Computed values

W(110) (clean surface), H2O adsorbed on a full inhibitor layer of butyl(dimethylamino)dimethylsilane (bound by SiMe2(nBu)(NMe2) → SiC8H20N* + ½ H2; 2.0 per nm²), 1.48 nm² supercell by optB88-vdW//r²SCAN+rVV10 (remark: r2SCAN+rVV10 missed its lab check on layers' densities and losses) → E_ads of the molecule (negative = bound) -0.21 eV
pristine TiN(100), MoCl5 adsorbed on a full inhibitor layer of 1,2-ethanedithiol (bound by ethanedithiol → C2H5S2* + ½ H2; 3.4 per nm²), 1.78 nm² supercell by rev-vdW-DF2//r²SCAN+rVV10 (remark: not checked against measurements; it binds more strongly between the inhibitors; its electronic state is in doubt; the adsorbed precursor is ionized, so this holds only at about one per cell; the reference layer relaxed to a lower form) → E_ads of the molecule (negative = bound) -1.49 eV
non-crystalline HfO₂ with an areal fluorine density of 6.7 atoms nm⁻², MoCl5 adsorbed on a full inhibitor layer of (dimethylamino)trimethylsilane (bound by SiMe3(NMe2) + F* → C2H6N* + SiC3H9F; 2.5 per nm²), less one molecule per cell,, 1.19 nm² supercell by r²SCAN+rVV10 (remark: not checked against measurements; one patch of a glass that a learned potential made; the slab has a lower form) → E_ads of the molecule (negative = bound) -1.75 eV
amorphous SiO₂ with 4.1×10¹⁴ OH/cm², (tert-butylimido)tris(dimethylamido)tantalum adsorbed on a full inhibitor layer of (dimethylamino)trimethylsilane (bound by SiMe3(NMe2) + H* → SiC3H9* + C2H7N; 2.8 per nm²), 1.45 nm² supercell by rev-vdW-DF2//r²SCAN+rVV10 (remark: not checked against measurements; one patch of a glass that a learned potential made; the slab has a lower form) → E_ads of the molecule (negative = bound) -0.59 eV
Ru(0001) (clean surface), bis(ethylcyclopentadienyl)ruthenium adsorbed on a full inhibitor layer of (diethylamino)trimethylsilane (bound by SiMe3(NEt2) → SiC7H18N* + ½ H2; 1.9 per nm²), less one molecule per cell,, 1.57 nm² supercell by r²SCAN+rVV10 (remark: not checked against measurements; the inhibitors move aside, over an unknown barrier) → E_ads of the molecule (negative = bound) -2.37 eV
Cu(111) (clean surface), (2,4-dimethylpentadienyl)(ethylcyclopentadienyl)ruthenium adsorbed on a full inhibitor layer of butanethiol (bound by BuSH → C4H9S* + ½ H2; 6.1 per nm²), 1.48 nm² supercell by r²SCAN+rVV10 (remark: not checked against measurements) → E_ads of the molecule (negative = bound) -0.43 eV
amorphous WO3 with 4.1 OH per nm² (a model of tungsten's native oxide), carrying the product of O-H* + Ru(C6H6)(chd) → O-Ru(C6H6)(chd·H)*, H2 adsorbed, 1.46 nm² supercell by optB88-vdW//r²SCAN+rVV10 (remark: not checked against measurements; one patch of a glass that a learned potential made) → E_ads of the molecule (negative = bound) -0.12 eV
amorphous Al₂O₃ with 7.2×10¹⁴ OH/cm², MoOF4 adsorbed on a full inhibitor layer of acetic acid (bound by AcOH + OH* → C2H3O2* + H2O; 5.4 per nm²), 1.11 nm² supercell by HSE06-D3(BJ)//r²SCAN+rVV10 (remark: not checked against measurements; one patch of a glass that a learned potential made; the reference layer relaxed to a lower form; the slab has a lower form) → E_ads of the molecule (negative = bound) -1.13 eV